Q: What does PBEsol give for SnTeZr (P4/nmm)?
A: The directionally averaged bare plasma frequency is 2.346 eV, the intraband plasma frequency ωp (E ∥ ab) is 2.804 eV, the c-axis Drude plasma frequency is 0.888 eV, the orientation-averaged ρλ product is 45.74 10⁻¹⁶ Ω m², the in-plane ρλ product is 32.97 10⁻¹⁶ Ω m² and the bulk resistivity × MFP, c direction is 202.8 10⁻¹⁶ Ω m².

Task: estimate the r2SCAN result for IrTa2W (Fm-3m).
Answer: directionally averaged bare plasma frequency 5.353 eV and orientation-averaged ρλ product 9.741 10⁻¹⁶ Ω m²

Q: What does r2SCAN give for AgCu5 (P-6m2)?
A: The directionally averaged bare plasma frequency is 8.632 eV, the intraband plasma frequency ωp (E ∥ ab) is 8.720 eV, the c-axis Drude plasma frequency is 8.453 eV, the orientation-averaged ρλ product is 7.315 10⁻¹⁶ Ω m², the in-plane ρλ product is 6.953 10⁻¹⁶ Ω m² and the bulk resistivity × MFP, c direction is 8.165 10⁻¹⁶ Ω m².

Task: estimate the PBEsol result for AlCu3Ga2 (P4/mmm).
Answer: directionally averaged bare plasma frequency 8.187 eV, intraband plasma frequency ωp (E ∥ ab) 9.199 eV, c-axis Drude plasma frequency 5.644 eV, orientation-averaged ρλ product 8.905 10⁻¹⁶ Ω m², in-plane ρλ product 7.211 10⁻¹⁶ Ω m² and bulk resistivity × MFP, c direction 16.80 10⁻¹⁶ Ω m²

Task: estimate the PBEsol result for Al3Si (Pm-3m).
Answer: directionally averaged bare plasma frequency 11.93 eV and orientation-averaged ρλ product 5.064 10⁻¹⁶ Ω m²

Q: What does r2SCAN give for NY3Zn (Pm-3m)?
A: The directionally averaged bare plasma frequency is 1.730 eV, the orientation-averaged ρλ product is 42.81 10⁻¹⁶ Ω m², the Hill-averaged Poisson ratio is 0.199, the longitudinal acoustic velocity (polycrystalline average) is 5.722 km s⁻¹, the S-wave velocity of the polycrystalline material is 3.506 km s⁻¹ and the θD from elastic constants is 413.6 K.

Q: What does r2SCAN give for BInNiRh2 (P4/mmm)?
A: The directionally averaged bare plasma frequency is 1.720 eV, the intraband plasma frequency ωp (E ∥ ab) is 1.805 eV, the c-axis Drude plasma frequency is 1.535 eV, the orientation-averaged ρλ product is 65.16 10⁻¹⁶ Ω m², the in-plane ρλ product is 58.50 10⁻¹⁶ Ω m² and the bulk resistivity × MFP, c direction is 84.36 10⁻¹⁶ Ω m².

Task: estimate the PBEsol result for HfAuCu (P4/nmm).
Answer: directionally averaged bare plasma frequency 2.921 eV, intraband plasma frequency ωp (E ∥ ab) 3.265 eV, c-axis Drude plasma frequency 2.069 eV, orientation-averaged ρλ product 22.56 10⁻¹⁶ Ω m², in-plane ρλ product 18.16 10⁻¹⁶ Ω m² and bulk resistivity × MFP, c direction 43.75 10⁻¹⁶ Ω m²

Q: What does PBEsol give for BRu3Ti (Pm-3m)?
A: The directionally averaged bare plasma frequency is 4.312 eV, the orientation-averaged ρλ product is 12.83 10⁻¹⁶ Ω m², the Hill-averaged Poisson ratio is 0.248, the longitudinal acoustic velocity (polycrystalline average) is 7.157 km s⁻¹, the S-wave velocity of the polycrystalline material is 4.143 km s⁻¹ and the θD from elastic constants is 583.6 K.

Q: What does r2SCAN give for PtRu2 (C2/c) (remark: doubtful)?
A: The directionally averaged bare plasma frequency is 4.882 eV and the orientation-averaged ρλ product is 8.152 10⁻¹⁶ Ω m².

Task: estimate the PBEsol result for CuSiZr (P-6m2) (remark: doubtful: two programs disagree under PBEsol).
Answer: directionally averaged bare plasma frequency 4.323 eV and intraband plasma frequency ωp (E ∥ ab) 4.250 eV

Q: What does r2SCAN give for As2Ge2HfZr (P4mm)?
A: The directionally averaged bare plasma frequency is 5.173 eV, the intraband plasma frequency ωp (E ∥ ab) is 6.086 eV, the c-axis Drude plasma frequency is 2.492 eV, the orientation-averaged ρλ product is 15.37 10⁻¹⁶ Ω m², the in-plane ρλ product is 11.35 10⁻¹⁶ Ω m² and the bulk resistivity × MFP, c direction is 52.88 10⁻¹⁶ Ω m².

Task: estimate the r2SCAN result for Al5Cu (P4/mmm).
Answer: directionally averaged bare plasma frequency 9.940 eV, intraband plasma frequency ωp (E ∥ ab) 10.35 eV, c-axis Drude plasma frequency 9.074 eV, orientation-averaged ρλ product 6.574 10⁻¹⁶ Ω m², in-plane ρλ product 6.215 10⁻¹⁶ Ω m² and bulk resistivity × MFP, c direction 7.432 10⁻¹⁶ Ω m²

Q: What does PBEsol give for As2Au2Ca (I4/mmm)?
A: The directionally averaged bare plasma frequency is 4.452 eV, the intraband plasma frequency ωp (E ∥ ab) is 3.676 eV, the c-axis Drude plasma frequency is 5.695 eV, the orientation-averaged ρλ product is 18.13 10⁻¹⁶ Ω m², the in-plane ρλ product is 24.88 10⁻¹⁶ Ω m² and the bulk resistivity × MFP, c direction is 11.75 10⁻¹⁶ Ω m².

Task: estimate the r2SCAN result for Ge3C (R3m) (-2.25% uniaxial strain along [11-20], other dimensions held).
Answer: directionally averaged bare plasma frequency 2.034 eV, orientation-averaged ρλ product 61.85 10⁻¹⁶ Ω m², E(ε) − E(0) 4.800 meV per atom and applied uniaxial stress (σ > 0 for tension) -4.004 GPa

Task: estimate the r2SCAN result for InRb2Sr (P4/mmm) (at the lattice parameters of Ba2SrIn).
Answer: directionally averaged bare plasma frequency 3.353 eV, intraband plasma frequency ωp (E ∥ ab) 3.741 eV, c-axis Drude plasma frequency 2.396 eV, orientation-averaged ρλ product 17.91 10⁻¹⁶ Ω m², in-plane ρλ product 15.05 10⁻¹⁶ Ω m² and bulk resistivity × MFP, c direction 28.88 10⁻¹⁶ Ω m²

Task: estimate the r2SCAN result for CuHfSc (P4/mmm).
Answer: directionally averaged bare plasma frequency 3.545 eV, intraband plasma frequency ωp (E ∥ ab) 3.920 eV, c-axis Drude plasma frequency 2.639 eV, orientation-averaged ρλ product 10.04 10⁻¹⁶ Ω m², in-plane ρλ product 8.434 10⁻¹⁶ Ω m² and bulk resistivity × MFP, c direction 16.21 10⁻¹⁶ Ω m²

Q: What does PBEsol give for AsCaSiZn2 (I4mm)?
A: The directionally averaged bare plasma frequency is 5.243 eV, the intraband plasma frequency ωp (E ∥ ab) is 3.712 eV, the c-axis Drude plasma frequency is 7.410 eV, the orientation-averaged ρλ product is 14.65 10⁻¹⁶ Ω m², the in-plane ρλ product is 25.82 10⁻¹⁶ Ω m² and the bulk resistivity × MFP, c direction is 7.855 10⁻¹⁶ Ω m².

Q: What does PBEsol give for Ir2Y3Zn (P4/mmm) (remark: doubtful: the k-mesh, or the interpolation on it, may be too coarse)?
A: The directionally averaged bare plasma frequency is 4.771 eV, the intraband plasma frequency ωp (E ∥ ab) is 5.316 eV and the c-axis Drude plasma frequency is 3.430 eV.

Q: What does PBEsol give for AgLaMg2 (F-43m) (remark: doubtful)?
A: The directionally averaged bare plasma frequency is 2.233 eV.

Task: estimate the PBEsol result for TiV4W (F-43m).
Answer: directionally averaged bare plasma frequency 3.471 eV, orientation-averaged ρλ product 8.956 10⁻¹⁶ Ω m², Hill-averaged Poisson ratio 0.401, longitudinal acoustic velocity (polycrystalline average) 5.546 km s⁻¹, S-wave velocity of the polycrystalline material 2.257 km s⁻¹ and θD from elastic constants 315.7 K

Task: estimate the r2SCAN result for CuP (Cmcm).
Answer: directionally averaged bare plasma frequency 6.734 eV and orientation-averaged ρλ product 9.663 10⁻¹⁶ Ω m²

Q: What does PBEsol give for ScTeZr (P4/nmm)?
A: The directionally averaged bare plasma frequency is 3.705 eV, the intraband plasma frequency ωp (E ∥ ab) is 4.221 eV, the c-axis Drude plasma frequency is 2.354 eV, the orientation-averaged ρλ product is 16.36 10⁻¹⁶ Ω m², the in-plane ρλ product is 13.69 10⁻¹⁶ Ω m² and the bulk resistivity × MFP, c direction is 26.81 10⁻¹⁶ Ω m².

Task: estimate the PBEsol result for NPtSr2Zn (P4/mmm) (at the lattice parameters of Sr2NiZnN).
Answer: directionally averaged bare plasma frequency 5.228 eV, intraband plasma frequency ωp (E ∥ ab) 4.358 eV, c-axis Drude plasma frequency 6.634 eV, orientation-averaged ρλ product 11.61 10⁻¹⁶ Ω m², in-plane ρλ product 17.15 10⁻¹⁶ Ω m² and bulk resistivity × MFP, c direction 7.054 10⁻¹⁶ Ω m²

Task: estimate the PBEsol result for Pt3Pd (Pm-3m).
Answer: directionally averaged bare plasma frequency 7.759 eV, orientation-averaged ρλ product 4.056 10⁻¹⁶ Ω m², Hill-averaged Poisson ratio 0.378, longitudinal acoustic velocity (polycrystalline average) 4.342 km s⁻¹, S-wave velocity of the polycrystalline material 1.926 km s⁻¹ and θD from elastic constants 263.1 K

Task: estimate the r2SCAN result for AuInTi (P6_3/mmc) (remark: doubtful: a missing or small moment may come from starting with too little spin, or none).
Answer: directionally averaged bare plasma frequency 4.121 eV, intraband plasma frequency ωp (E ∥ ab) 2.865 eV and c-axis Drude plasma frequency 5.876 eV

Task: estimate the PBEsol result for AuBaP (P6_3/mmc) (remark: doubtful).
Answer: directionally averaged bare plasma frequency 1.643 eV, intraband plasma frequency ωp (E ∥ ab) 1.856 eV and c-axis Drude plasma frequency 1.100 eV

Task: estimate the r2SCAN result for NiRuSc2 (P4/mmm).
Answer: directionally averaged bare plasma frequency 4.317 eV, intraband plasma frequency ωp (E ∥ ab) 3.929 eV, c-axis Drude plasma frequency 5.005 eV, orientation-averaged ρλ product 16.39 10⁻¹⁶ Ω m², in-plane ρλ product 18.09 10⁻¹⁶ Ω m² and bulk resistivity × MFP, c direction 13.80 10⁻¹⁶ Ω m²

Task: estimate the r2SCAN result for Au2NbTa (P4/mmm).
Answer: directionally averaged bare plasma frequency 6.365 eV, intraband plasma frequency ωp (E ∥ ab) 6.955 eV, c-axis Drude plasma frequency 4.982 eV, orientation-averaged ρλ product 8.552 10⁻¹⁶ Ω m², in-plane ρλ product 6.925 10⁻¹⁶ Ω m² and bulk resistivity × MFP, c direction 16.13 10⁻¹⁶ Ω m²

Q: What does r2SCAN give for Cu3Au-type CdPt3 (at the lattice parameters of Pt3In)?
A: The directionally averaged bare plasma frequency is 6.343 eV and the orientation-averaged ρλ product is 6.687 10⁻¹⁶ Ω m².

Q: What does PBEsol give for CaGe2Zn2 (C2/m) (at the lattice parameters of SrZn2Ge2) (remark: doubtful)?
A: The directionally averaged bare plasma frequency is 2.199 eV.

Task: estimate the PBEsol result for AgNPtSr2 (P4/mmm) (remark: doubtful).
Answer: directionally averaged bare plasma frequency 4.207 eV and c-axis Drude plasma frequency 5.453 eV